At the r²SCAN level, 193Ir Mössbauer spectroscopy of Ir2EuLaB2N2 (P4mm, no. 99) shows an Ir Mössbauer isomer shift with respect to iridium metal of 0.69 mm/s.
At the r²SCAN level, 193Ir Mössbauer spectroscopy of IrSr3KO6 (R-3c, no. 167) shows an Ir Mössbauer isomer shift with respect to iridium metal of -0.05 mm/s.